First-principles data

| Compound | Case | Functional | Remark | Result |
|---|---|---|---|---|
| Ge(111), with one H on each top Ge atom | etch step (*Ge)SiH3 + HF(g) + H2O(g) → *GeH + H2O(g) + SiH3F(g) (HF breaking the last Si-Ge back bond, with H2O as the proton's relay), 1.25 nm² cell | transition-state theory on r2SCAN+rVV10 | this method missed its lab check on barriers | log10 of the rate constant of crossing the barrier in s⁻¹ (from the adsorbed state, 25 °C) -6.0; log10 of the rate constant of crossing the barrier in s⁻¹ (from the adsorbed state, 250 °C) 0.8; log10 of the rate constant of crossing the barrier in s⁻¹ (from the adsorbed state, 600 °C) 4.2 |
| bare wurtzite ZnO(10-10) | reaction H2O → OH* + H* (dissociative adsorption), 1.34 nm² cell | transition-state theory on rev-vdW-DF2//r2SCAN+rVV10 | r2SCAN+rVV10 missed its lab check on barriers; a higher saddle may lie on the way; a lower path may exist | log10 of the rate constant of crossing the barrier in s⁻¹ (from the adsorbed state, 100 °C) 6.9; log10 of the rate constant of crossing the barrier in s⁻¹ (from the adsorbed state, 200 °C) 8.3; log10 of the rate constant of crossing the barrier in s⁻¹ (from the adsorbed state, 300 °C) 9.2; log10 of the rate constant of crossing the barrier in s⁻¹ (from the adsorbed state, 400 °C) 9.8 |
| single-silanol-terminated (101) surface of α-cristobalite SiO2 with a hydroxyl density of 4.9 nm⁻² | etch step (*O)3Si(SH) + HF(g) + H2O(g) → (*O)3SiF + H2O(g) + H2S(g) (HF replacing SH, with H2O as the proton's relay), simulation box with 1.63 nm² in-plane area | transition-state theory on HSE06-D3(BJ)//r2SCAN+rVV10 with a CCSD(T) cluster correction | r2SCAN+rVV10 missed its lab check on barriers | log10 of the rate constant of crossing the barrier in s⁻¹ (from the adsorbed state, 25 °C) -12.7; log10 of the rate constant of crossing the barrier in s⁻¹ (from the adsorbed state, 250 °C) -2.2; log10 of the rate constant of crossing the barrier in s⁻¹ (from the adsorbed state, 600 °C) 3.3 |
| Si(001)-(2×1)-H surface with SB steps (rebonded) | reaction SiH3(g) + H* → SiH4(g) (abstraction by a radical) at a surface Si atom that is rebonded to a step, slab model with a 4.73 nm² lateral cell | transition-state theory on HSE06-D3(BJ)//r2SCAN+rVV10 with a ωB97M-V cluster correction | r2SCAN+rVV10 missed its lab check on barriers; a barrierless path may exist; the surface has already gained unpaired spins | log10 of the rate constant of crossing the barrier in s⁻¹ (from the adsorbed state, 400 °C) 10.8; log10 of the rate constant of crossing the barrier in s⁻¹ (from the adsorbed state, 600 °C) 11.8; log10 of the rate constant of crossing the barrier in s⁻¹ (from the adsorbed state, 800 °C) 12.4 |
| otherwise clean AlAs(110) | reaction Ga(CH3)2* → GaCH3* + CH3* (decomposition of an adsorbed fragment; the group's CH3 moves to a surface Al atom that is three or more bonds from its site, and its Ga atom bonds to a surface As atom that is two bonds from its site) at two bonded surface atoms (Al-CH3 and As-Ga(CH3)2), 1.36 nm² cell | transition-state theory on r2SCAN+rVV10 | this method missed its lab check on barriers | log10 of the rate constant of crossing the barrier in s⁻¹ (400 °C) 7.0; log10 of the rate constant of crossing the barrier in s⁻¹ (550 °C) 8.0; log10 of the rate constant of crossing the barrier in s⁻¹ (700 °C) 8.7 |
| (001)-oriented silicon with a chemisorbed hydrogen adlayer (2×1 reconstruction) | reaction Ga(CH3)3(g) + H* → Ga(CH3)2* + CH4(g) (exchange with a surface group; the two bonds swap partners) at a surface Ge atom next to Si, simulation box cross-sectional area: 2.36 nm2 | transition-state theory on HSE06-D3(BJ)//r2SCAN+rVV10 | not checked against measurements | log10 of the rate constant of crossing the barrier in s⁻¹ (from the adsorbed state, 800 °C) 7.9; log10 of the rate constant of crossing the barrier in s⁻¹ (from the adsorbed state, 1000 °C) 8.6 |
| uncovered MgO(100) surface | reaction AlMe3 → AlMe2* + Me* (dissociative adsorption), slab model with a 1.41 nm² lateral cell | transition-state theory on ωB97M-V//r2SCAN+rVV10 | r2SCAN+rVV10 missed its lab check on barriers | log10 of the rate constant of crossing the barrier in s⁻¹ (from the adsorbed state, 100 °C) -14.3; log10 of the rate constant of crossing the barrier in s⁻¹ (from the adsorbed state, 200 °C) -8.5; log10 of the rate constant of crossing the barrier in s⁻¹ (from the adsorbed state, 300 °C) -4.6; log10 of the rate constant of crossing the barrier in s⁻¹ (from the adsorbed state, 400 °C) -1.9 |
| otherwise clean InSb(110) | reaction C2H5* + H* → C2H6(g) (recombinative desorption) at two bonded surface atoms (In-C2H5 and Sb-H), 1.80 nm² cell | transition-state theory on HSE06-D3(BJ)//r2SCAN+rVV10 | r2SCAN+rVV10 missed its lab check on barriers | log10 of the rate constant of crossing the barrier in s⁻¹ (300 °C) 1.6; log10 of the rate constant of crossing the barrier in s⁻¹ (400 °C) 3.3; log10 of the rate constant of crossing the barrier in s⁻¹ (500 °C) 4.6 |